We ran r2SCAN+rVV10 on CdCu2Se2SiTe2 (space group #42) and found that its calculated density is 5.70 g cm⁻³, its ΔE vs. competing phases is 31 meV per atom and its E_coh per atom is 3.40 eV/atom.

We ran HSEsol on CsErS4Si (space group #19) and found that its calculated density is 4.18 g cm⁻³ and its ΔE vs. competing phases is -43 meV per atom. In the lab, CsErS4Si (phase not stated) shows a density of 4.085 g/cm³ (X-ray density, orthorhombic).